DFT results

AuCu3-type YTl3, neutral Y-on-Tl antisite defect, 32 atoms per supercell by WC => density of states within about 0.4 eV of the Fermi level 0.527 states/eV per atom
yttrium tin telluride Y4SnTe4 (C2/m), Cd replacing Y (next to 1 Sn and 5 Te), 12.5% Cd substitution by r2SCAN meta-GGA => density of states within about 0.4 eV of the Fermi level 0.231 states/eV per atom
Pd4NiCuSn2 intermetallic (Pmmm) by DFT-LDA => density of states within about 0.4 eV of the Fermi level 0.414 states/eV per atom
silver tin selenide Ag3SnSe3 (R-3), neutral Sn-on-Ag antisite defect, 28 atoms per supercell by vdW-DF => density of states within about 0.4 eV of the Fermi level 0.213 states/eV per atom
Cu3AsS4 (P-43m), Zn replacing As, sublattice concentration 1/8 by GGA-PBEsol => density of states within about 0.4 eV of the Fermi level 0.437 states/eV per atom
hafnium tungsten palladium silicide HfW3Pd4Si4 (Pm) by HSE06 hybrid DFT => density of states within about 0.4 eV of the Fermi level 0.327 states/eV per atom
Ag6ZnGa intermetallic (P4/mmm), neutral H at an interstitial site, 32 atoms per supercell by SOGGA => density of states within about 0.4 eV of the Fermi level 0.277 states/eV per atom
LaScAl2 intermetallic (Fm-3m), neutral Sc vacancy, 32 atoms per supercell by HSE06 hybrid DFT => density of states within about 0.4 eV of the Fermi level 0.370 states/eV per atom
hafnium zirconium nitride Hf3Zr4N7 (R3), P replacing N (site 2 of 3), sublattice concentration 1/14 by r2SCAN meta-GGA => density of states within about 0.4 eV of the Fermi level 0.333 states/eV per atom
Nb6O (C2/m), C substituting for O, 1 in 4 by HSE06 hybrid DFT => density of states within about 0.4 eV of the Fermi level 0.555 states/eV per atom
Hf3W3C4Si2 (P3m1), Nb substituting for Hf (site 2 of 3), 11.1% Nb by r2SCAN meta-GGA (remark: doubtful: the cells may differ in a second way, such as a distortion that only some of them made, so their differences needn't come from the stated change) => density of states within about 0.4 eV of the Fermi level 0.351 states/eV per atom
zirconium titanium oxide Zr3TiO (Pm-3m), neutral Ti vacancy, 35 atoms per supercell by HSEsol => density of states within about 0.4 eV of the Fermi level 0.661 states/eV per atom
PtAu3 (C2/m), neutral Pt vacancy, 32-atom cell by r²SCAN+SOC => density of states within about 0.4 eV of the Fermi level 0.314 states/eV per atom
BaBi3 intermetallic (C2/m) by DFT-LDA => density of states within about 0.4 eV of the Fermi level 0.326 states/eV per atom
yttrium indium selenide Y5InSe4 (I4/m), neutral native Y interstitial, 30 atoms per supercell by r²SCAN-L => density of states within about 0.4 eV of the Fermi level 0.436 states/eV per atom
ZrTi5C6 (C2/m), B substituting for C (site 1 of 2), 1 in 18 by r2SCAN meta-GGA => density of states within about 0.4 eV of the Fermi level 0.164 states/eV per atom